First-principles data

formula; case; theory; remark; result
gaseous AlMe(OSiMe3); name: methyl(trimethylsiloxo)aluminium; binary-encounter-Bethe (BEB) theory on Hartree-Fock orbitals with an ωB97M-V threshold; not checked against measurements; "peak total electron-impact ionization cross section 19.1 Å²; electron energy at the peak of the ionization cross section 71 eV"
gaseous Mo(C4H6)(CO)3; name: (butadiene)tricarbonylmolybdenum; binary-encounter-Bethe (BEB) theory on Hartree-Fock orbitals with an ωB97M-V threshold; "not checked against measurements; Hartree-Fock's electronic state may differ from DFT's"; "peak total electron-impact ionization cross section 22.7 Å²; electron energy at the peak of the ionization cross section 80 eV"
gaseous Au(PH3); name: (phosphine)gold; binary-encounter-Bethe (BEB) theory on Hartree-Fock orbitals with an ωB97M-V threshold; "not checked against measurements; Hartree-Fock's electronic state may differ from DFT's"; "peak total electron-impact ionization cross section 10.9 Å²; electron energy at the peak of the ionization cross section 66 eV"
gaseous CCl2; name: dichloromethylene; binary-encounter-Bethe (BEB) theory on Hartree-Fock orbitals with an ωB97M-V threshold; -; peak total electron-impact ionization cross section 7.82 Å²
gaseous MoF3Cl2; name: dichlorotrifluoromolybdenum; binary-encounter-Bethe (BEB) theory on Hartree-Fock orbitals with an ωB97M-V threshold; "not checked against measurements; its ionization threshold is unsure; Hartree-Fock's electronic state may differ from DFT's"; "peak total electron-impact ionization cross section 11.8 Å²; electron energy at the peak of the ionization cross section 93 eV"
gaseous SiMe3(vinyl); name: vinyltrimethylsilane; binary-encounter-Bethe (BEB) theory on Hartree-Fock orbitals with an ωB97M-V threshold; not checked against measurements; "peak total electron-impact ionization cross section 16.7 Å²; electron energy at the peak of the ionization cross section 72 eV"
gaseous InMe3(SMe2); name: (dimethyl sulfide)trimethylindium; binary-encounter-Bethe (BEB) theory on Hartree-Fock orbitals with an ωB97M-V threshold; not checked against measurements; "peak total electron-impact ionization cross section 22.9 Å²; electron energy at the peak of the ionization cross section 72 eV"
gaseous BBr2(SH); name: dibromo(sulfanyl)borane; binary-encounter-Bethe (BEB) theory on Hartree-Fock orbitals with an ωB97M-V threshold; not checked against measurements; "peak total electron-impact ionization cross section 13.0 Å²; electron energy at the peak of the ionization cross section 64 eV"